1. monoclinic Rb₂UPuS₄ in P2/m, monoclinic: r2SCAN+rVV10 atomic volume 28.4 Å3/atom
2. InTaCl6 in R-3m: r2SCAN+rVV10 hole effective mass in the ab plane 4.8 mₑ, effective mass of holes in the c direction 0.42 mₑ